r²SCAN gives SrBiO2Br [Cmcm, #63] (at 600 K) a median velocity of phonons carrying heat along the best-conducting direction of 1.9 km s⁻¹ and a median lifetime of phonons carrying heat along the best-conducting direction of 3.3 ps.